At the r2SCAN meta-GGA level, an O interstitial (O_i) in alpha-quartz SiO2 (P3_221) (charge -2, C1 symmetry, local vibrational mode: the only one, mainly a stretch of Si-O, in a phonon gap) (remark: its lab check passed, but had no case like this; may lie within the host's longitudinal optical band) shows a vibrational frequency in the harmonic approximation of 897 cm-1, a vibrational wavenumber in the harmonic approximation using a cell with 72 sites and a single k point of 927 cm-1 and a harmonic frequency with one ²⁸Si atom 1.67 Å from the defect's O replaced by ³⁰Si of 889 cm-1. At the PBEsol at r2SCAN's lattice level, a complex of a C dopant on an O site and the H interstitial (C_O–H_i) in beta-Ga2O3 (C2/m) (charge +3, at a 3-fold site of O, C1 but nearly Cs symmetry, local vibrational mode: the 2nd highest of 5, a bend or wag of H across its bond to C) shows a vibrational frequency in the harmonic approximation of 1295 cm-1. According to rev-vdW-DF2, the band of the bend of OH bonded to two Hf (the lower in wavenumber of 2 such; one mode per cell) at the reacting site after the step O-H* + SiMe2(NMe2)2 → O-SiMe2(NMe2)* + HNMe2 on hydroxylated monoclinic HfO2(-111), with 2.3 terminal OH and 2.3 bridging OH per nm² (1.3 nm² cell) (remark: such values missed their lab check in r2SCAN+rVV10; the product may have lower forms) has a vibrational frequency in the harmonic approximation of 736 cm-1. According to rev-vdW-DF2, the band of the rock of CH3 bonded to Si (mixed with the wag of SiH2 bonded to C and Ge; the lower in wavenumber of 2 such; one mode per cell) at the reacting site after the step SiH3CH3(g) → SiH2CH3* + H* (at neighbouring atoms of two dimers in one row (bare Si and bare Ge)) on clean Si(001)-(2×1) surface (cell area 2.4 nm²) (remark: the product may have lower forms) has a vibrational frequency in the harmonic approximation of 827 cm-1. At the r2SCAN+rVV10 level, the band of the antisymmetric Si-N stretch of NH bonded to two Si (mixed with the bend of NH bonded to two Si; one mode per cell) at the reacting site before the step N-H* + MoF6 → N-MoF5* + HF on β-Si3N4(0001) with 6.0 NH2 and 6.0 NH per nm² (1.5 nm² cell) (remark: such values missed their lab check in r2SCAN+rVV10; less sure, as it couples to atoms that were held) shows a vibrational frequency in the harmonic approximation of 948 cm-1. According to r2SCAN+rVV10, the band of the antisymmetric deformation of CH3 bonded to Si (6 modes per cell) at the reacting site after the step Si-H* + SiMe3(NMe2) → Si-SiMe3* + HNMe2 on dimerized 2×1 (100) surface of Si0.5Ge0.5 with one hydrogen atom chemisorbed on each dimer atom (cell area 1.2 nm²) (remark: one random arrangement of the alloy; the product may have lower forms) has an intensity-weighted band centre (harmonic) of 1439 cm-1 and a harmonic wavenumber after deuteration (H → D) of 1039 cm-1. According to ωB97X-D3(BJ), gaseous LaBr2 (name: lanthanum dibromide) has a vibrational wavenumber in the harmonic approximation (mode 1 out of 3, lowest first) of 42 cm-1, a vibrational wavenumber in the harmonic approximation (mode 2 out of 3, lowest first) of 236 cm-1 and a vibrational wavenumber in the harmonic approximation (mode 3 out of 3, lowest first) of 260 cm-1. According to RPBE at r2SCAN's lattice, Y on Al's site next to interstitial H in α-Al2O3 (R-3c) (charge +1, C1 symmetry, local vibrational mode: the 2nd highest of 3, a bend or wag of H across its bond to O) has a vibrational frequency in the harmonic approximation of 1233 cm-1. At the DFT (PBEsol) level, the band of the C-C stretch of CH3 bonded to C (mixed with the rock of CH3 bonded to C; skeletal bend at S bonded to C and three Co; one mode per cell) at the reacting site after the step EtSH → SEt* + H* (EtSH dissociates at a bond to H) on pristine Co(0001) (cell area 0.8 nm²) (remark: such values missed their lab check in r2SCAN+rVV10; the product may have lower forms) shows a vibrational frequency in the harmonic approximation of 1040 cm-1. According to r2SCAN meta-GGA, an O interstitial (O_i) in cassiterite (SnO2) (charge +1, C1 but nearly C2 symmetry, local vibrational mode: the 2nd highest of 2, in a phonon gap) (remark: its lab check passed, but had no case like this) has a vibrational frequency in the harmonic approximation of 416 cm-1, an ω_harm (¹⁶O→¹⁸O at defect O) of 407 cm-1 and a harmonic vibrational frequency with one ¹⁶O atom 1.33 Å from the defect's O replaced by ¹⁸O of 404 cm-1. At the HSE06 at r2SCAN's lattice level, a complex of an Al dopant on a Si site and a B dopant on a Si site (Al_Si–B_Si) in 4H-SiC (P6_3mc) (4H polytype, charge 0, Cs symmetry, local vibrational mode: the highest of 3, mostly of atoms other than the defect's B, in a phonon gap) (remark: its lab check passed, but had no case like this; the structure may be metastable in r2SCAN) shows a vibrational frequency in the harmonic approximation of 729 cm-1. According to ωB97X-D3(BJ), gaseous CuFCl⁺ (triplet, cation of: chlorofluorocopper) (remark: a ground state's spin is unsure) has a vibrational wavenumber in the harmonic approximation (mode 1 out of 4, lowest first) of 112 cm-1, a vibrational wavenumber in the harmonic approximation (mode 2 out of 4, lowest first) of 116 cm-1, a vibrational wavenumber in the harmonic approximation (mode 3 out of 4, lowest first) of 258 cm-1 and a vibrational wavenumber in the harmonic approximation (mode 4 out of 4, lowest first) of 734 cm-1.